{"compound": "a-InGaZnO4 at a low density of 5.24 g/cm³", "system": "O atom (neighbours Ga at 1.82 Å (which has 5 O), Ga at 1.92 Å (4 O), Zn at 1.97 Å (4 O); 2.48 Å from the defect) at interstitial H (charge -1; as H on metal; nearest metals Ga at 1.6 Å, In at 2.0 Å, Ga at 2.9 Å, Ga at 3.1 Å and Ga at 3.1 Å)", "method": "HSE06 ΔSCF on r2SCAN geometries", "remark": "not checked against measurements; a learned potential made the glass; usually not the lowest form at this charge; without the cell's charged background, about 0.2 eV higher per unit of positive charge", "core-electron binding energy shift ΔCEBE of O 1s from the O mean in the defect-free film [eV]": -0.14}
{"compound": "HfO2", "space_group": "Pca21, No. 29", "system": "C interstitial (C_i)", "method": "HSE06", "remark": "a lower state may be missing; a charge may not be stable; the host's gap may be too narrow; this method missed its lab check", "(2-/-) thermodynamic transition level above the valence band edge [eV]": 3.85, "(2-/-) thermodynamic transition level below the conduction band edge [eV]": 2.23}
{"compound": "wet chemical oxidation of the Si-Ge bond in SiGe (cluster model Si(GeH3)(OH)2-GeH3) by aqueous H2O2", "system": "microsolvated by 3 additional H2O, c(etchant) = 1 mol/L, oxidation in multiple steps", "method": "DLPNO-CCSD(T)/CBS//B3LYP-D4 plus ωB97M-V/SMD solvation", "remark": "this method missed its lab check; the change with temperature is unreliable; ωB97M-V's barriers for Ge and SiGe are far above those from measured etch rates", "log10 of the Eyring rate constant per bond (s⁻¹) at 80 °C and 1 M etchant": -3.3}
{"compound": "amorphous SiO2 surface bearing 4.1 OH groups per nm²", "system": "reaction [C6H4N3]* + Ru(EtCp)2 → EtCp* + [C6H4N3]Ru(EtCp) (Ru(EtCp)2 = bis(ethylcyclopentadienyl)ruthenium) at a full inhibitor layer of benzotriazole (bound by benzotriazole + OH* → C6H4N3* + H2O; 2.1 per nm²), less one molecule per cell,, 10 Pa gas pressure, 1.45 nm² cell", "method": "transition-state theory on ωB97M-V//r2SCAN+rVV10", "remark": "not checked against measurements; from a constrained structure, not a true saddle; one patch of a glass that a learned potential made; the reference layer relaxed to a lower form; the separated products may be too high; the slab has a lower form; with estimated vibrations", "log10 of the net rate per site in s⁻¹ at 150 °C, ignoring competing reactions": -29.9, "log10 of the net rate per site in s⁻¹ at 250 °C, ignoring competing reactions": -23.6, "log10 of the net rate per site in s⁻¹ at 350 °C, ignoring competing reactions": -19.3}